IrI adsorbed on Si-terminated IrSi(011) (axes b < a < c) / rev-vdW-DF2 / net Bader charge on the adsorbate -0.98 e / work function change on adsorption (one adsorbate per 1.57 nm²) 0.09 eV / highest harmonic wavenumber of the adsorbate 195 cm-1
MoO(NH3)Cl2* on the Mo/N-terminated β-Mo2N(001) surface / rev-vdW-DF2 (remark: some starts fell apart, so it may be short-lived) / net Bader charge on the adsorbate -0.99 e / work function change on adsorption (one adsorbate per 1.08 nm²) -0.58 eV / highest harmonic wavenumber of the adsorbate 3473 cm-1
H2S on F-passivated α-Al2O3(0001) with 5.1 terminal and 5.1 bridging F per nm², molecular adsorption, coverage 0.73 nm⁻² / r²SCAN+rVV10 / net Bader charge on the adsorbate 0.07 e / vacuum level shift on adsorption -0.85 eV
acetylacetone (enol) adsorbed on bare Rh(111), coverage 1.01 per nm², intact / r²SCAN+rVV10 / net Bader charge on the adsorbate -0.44 e / work function change on adsorption -0.87 eV
Mo(110) with adsorbed Mo(C2H5)F4 / rev-vdW-DF2 (remark: some starts fell apart, so it may be short-lived) / net Bader charge on the adsorbate -1.56 e / work function change on adsorption (one adsorbate per 1.12 nm²) 0.49 eV / highest harmonic wavenumber of the adsorbate 3005 cm-1
cyclo[C(C(CH)(CH3))CHCHC(CH3)CHCH] adsorbed on Ru(10-11) / rev-vdW-DF2 / net Bader charge on the adsorbate -0.73 e / work function change on adsorption (one adsorbate per 1.59 nm²) -0.78 eV / highest harmonic wavenumber of the adsorbate 3047 cm-1
Si2Cl6/NbSi2(10-12) (Si termination, CH3O precoverage 3.9 nm⁻²), lateral cell area: 1.53 nm² / rev-vdW-DF2 (remark: the surface itself rearranges; the layer rearranges into a higher form than its reference, and a lower one may exist; an adsorbed state may be short-lived) / net Bader charge on the adsorbate -1.10 e / work function change on adsorption 1.18 eV / highest harmonic wavenumber of the adsorbate 551 cm-1
cyclo[C(CCH2)CCHCHCH] adsorbed on RuSi(110) (CsCl structure) with mixed Ru/Si termination / rev-vdW-DF2 / net Bader charge on the adsorbate -1.86 e / work function change on adsorption (one adsorbate per 0.97 nm²) -0.46 eV / highest harmonic wavenumber of the adsorbate 3131 cm-1